DFT results

Q: What does non-SCC DFTB (tight binding) give for SiC in I212121 (-1% biaxial strain in the (001) plane)?
A: The strain energy per atom is 2.686 meV/atom and the direction-averaged in-plane stress σip (positive for tension) is -3.533 GPa.

Q: What does PET-MAD-S 1.6+D3(BJ) (machine-learned potential) give for F3Li3MoO3 in R3 (-2% biaxial strain in the (0001) plane)?
A: The strain energy per atom is 3.955 meV/atom and the direction-averaged in-plane stress σip (positive for tension) is -3.318 GPa.

Q: What does PBEsol give for wurtzite zinc sulphide (-4.5% uniaxial strain along [1-100], other dimensions held)?
A: The strain energy per atom is 17.82 meV/atom and the longitudinal stress in uniaxial tension (+) or compression (−) is -6.050 GPa.

Task: estimate the SevenNet-0 (machine-learned potential) result for Ta5Pt in C2/m (-0.75% biaxial strain in the (100) plane).
Answer: strain energy per atom 0.783 meV/atom and direction-averaged in-plane stress σip (positive for tension) -0.905 GPa

Q: What does r2SCAN give for delafossite copper gallium oxide in R-3m (+0.5% biaxial strain in the (10-10) plane)?
A: The strain energy per atom is 0.702 meV/atom and the direction-averaged in-plane stress σip (positive for tension) is 2.050 GPa.

Task: estimate the r2SCAN result for Ba2MgCd3Ge4 in C222 (-1% biaxial strain in the (001) plane).
Answer: strain energy per atom 1.333 meV/atom and direction-averaged in-plane stress σip (positive for tension) -0.939 GPa

Task: estimate the PET-MAD-S 1.6 (machine-learned potential) result for Al4AsPSb2 in R3m (+3.6% shear strain between [1-100] and [11-20]).
Answer: strain energy per atom 3.355 meV/atom and shear stress 1.220 GPa

Q: What does PBEsol give for Cs2Cu2Cl2IBr in Amm2 (+4.5% uniaxial strain along [001], other dimensions held)?
A: The strain energy per atom is 4.548 meV/atom and the longitudinal stress in uniaxial tension (+) or compression (−) is 0.953 GPa.